Simulation summary

Compound	Space group	Method	Electron band mass [m_e]
LaLuO3 (lanthanum lutetium oxide)	P2/c	PBEsol	1.71